Computed values

HSE06 gives the O-B pair (O(C)–B(Si)) in 4H-SiC (4H polytype, charge 0, spin 1/2, on the hexagonal site of C and the quasi-cubic site of Si, about Cs symmetry, nucleus: C with 4 Si at 1.88 to 1.92 Å, 4.41 Å from the atom with the most spin) an isotropic ¹³C hyperfine coupling constant of 29.0 MHz, a dipolar ¹³C hyperfine coupling constant T (A∥ = a_iso + 2T) of 1.21 MHz, an atomic spin population (Voronoi partitioning) of 0.016 electrons, a s-projected spin magnetization within the atom's PAW sphere of 0.004 electrons and a spin-up minus spin-down p occupation in the atom's PAW sphere of 0.007 electrons. PBEsol on HSE06 geometries predicts that As on C's site in C (Fd-3m) (charge 0, spin 1/2, about C3v symmetry, nucleus: C with 4 C at 1.54 to 1.56 Å, 2.96 Å from the atom with the most spin, mean of 3 alike) (remark: the cell is far too small for this state) has an isotropic ¹³C hyperfine coupling constant of 39.6 MHz, a dipolar ¹³C hyperfine coupling constant T (A∥ = a_iso + 2T) of 0.72 MHz and an atomic spin population (Voronoi partitioning) of 0.012 electrons.